When tetragonal Ag5 F8 La1 in I-4m2, tetragonal is calculated with DFT-r2SCAN (remark: doubtful), the hole effective mass m_h* harmonically averaged over directions is 3.990 m0.

We ran DFT-PBEsol on tetragonal Li4 S1 Se1 in P4/mmm, tetragonal and found that its hole effective mass m_h* harmonically averaged over directions is 0.659 m0, its isotropic shear modulus μ (Hill approximation) is 29.98 GPa, its E_VRH is 71.36 GPa, its second-order elastic constant C11 is 78.99 GPa and its second-order elastic constant C12 is 16.61 GPa.

We ran DFT-PBEsol on tetragonal Al1 Ga1 Sr1 Te4 in P4/nbm, tetragonal and found that its hole effective mass m_h* harmonically averaged over directions is 0.231 m0, its isotropic shear modulus μ (Hill approximation) is 17.03 GPa, its E_VRH is 42.36 GPa, its second-order elastic constant C11 is 41.97 GPa and its second-order elastic constant C12 is 18.60 GPa.

We ran r2SCAN+rVV10 on rhombohedral As2 S2 Te1 in R3m, rhombohedral and found that its hole effective mass m_h* harmonically averaged over directions is 0.407 m0.

We ran DFT-PBEsol on hexagonal Li1 Ta1 Te2 in P6_3/mmc, hexagonal and found that its hole effective mass m_h* harmonically averaged over directions is 0.898 m0, its isotropic shear modulus μ (Hill approximation) is 36.91 GPa, its E_VRH is 91.03 GPa, its second-order elastic constant C11 is 119.6 GPa and its second-order elastic constant C12 is 29.16 GPa.

When monoclinic Mg3 Pb1 S1 Se2 Te1 in Cm, monoclinic is calculated with HLE17 (remark: doubtful), the hole effective mass m_h* harmonically averaged over directions is 1.193 m0.

We ran rev-vdW-DF2 on monoclinic Br6 K3 Lu1 in C2/m, monoclinic (remark: doubtful) and found that its hole effective mass m_h* harmonically averaged over directions is 4.433 m0.

We ran rVV10 on Sb4S4I3Cl in Cm and found that its hole effective mass m_h* harmonically averaged over directions is 1.234 m0, its isotropic shear modulus μ (Hill approximation) is 10.60 GPa, its E_VRH is 27.92 GPa and its ν (Hill average) is 0.317.

We ran LDA+SOC on cubic Li3 Na1 Se4 Zr1 in P-43m, cubic (remark: doubtful) and found that its hole effective mass m_h* harmonically averaged over directions is 1.739 m0.

We ran DFT-PBEsol on orthorhombic Ge1 Mg2 N4 Zr1 in Pmn2_1, orthorhombic (remark: doubtful) and found that its hole effective mass m_h* harmonically averaged over directions is 1.782 m0.

When monoclinic Br1 I1 La2 Pt2 in C2/m, monoclinic is calculated with rVV10, the hole effective mass m_h* harmonically averaged over directions is 0.685 m0, the isotropic shear modulus μ (Hill approximation) is 11.12 GPa, the E_VRH is 29.91 GPa, the highest zone-center phonon frequency of the computed cell is 165.8 cm⁻¹, the ΔE_mix vs. P-3m1 LaPtI and P-3m1 LaPtBr is 1.625 meV per atom and the ν (Hill average) is 0.344.

We ran DFT-PBEsol on rhombohedral Bi1 Na1 S1 Se1 in R3m, rhombohedral (remark: doubtful) and found that its hole effective mass m_h* harmonically averaged over directions is 0.723 m0.

We ran DFT-r2SCAN on Y2InSbTe6 in Cm and found that its hole effective mass m_h* harmonically averaged over directions is 0.387 m0.

We ran DFT-PBEsol on orthorhombic Ba1 Ca1 Cd1 O3 in Cmcm, orthorhombic (remark: doubtful) and found that its hole effective mass m_h* harmonically averaged over directions is 2.196 m0.

We ran r2SCAN+D3(BJ) on monoclinic diindium pentatelluride (In2Te5) in C2/m, monoclinic (remark: doubtful) and found that its hole effective mass m_h* harmonically averaged over directions is 0.304 m0.

When orthorhombic Cd1 Mg2 Se4 Zn1 in Amm2, orthorhombic is calculated with DFT-r2SCAN, the hole effective mass m_h* harmonically averaged over directions is 0.472 m0.